RuBe<sub>2</sub> in P6<sub>3</sub>/mmc, hexagonal was studied in PET-OMAD-S (machine-learned potential), where its volume equals 9 Å³ per atom. Within HSEsol, Al<sub>2</sub>CuNiPt<sub>2</sub>Ti<sub>2</sub> in P-4m2, tetragonal ([001] axis strained uniaxially by -3%) is found to have a volume of 14 Å³ per atom. Ta<sub>4</sub>Sr<sub>2</sub>PbBa<sub>5</sub>O<sub>18</sub> in P-6, hexagonal was studied in PBEsol, where its volume equals 16 Å³ per atom. In<sub>3</sub>TlLa<sub>6</sub> in Pmm2, orthorhombic was studied in PET-OMAD-S (machine-learned potential), where its volume equals 30 Å³ per atom.